Calculated properties

When Ta on Ni's site in Ni3Si (space group Pm-3m) is calculated with r2SCAN, the q_Bader(Ta) is 1.26 e, the local magnetic moment on Ta is 0 Bohr magnetons, the relaxation volume is 10.2 Å³, the d_min(Ta-Ni) is 2.49 Å and the d_min(Ta-Si) is 2.64 Å.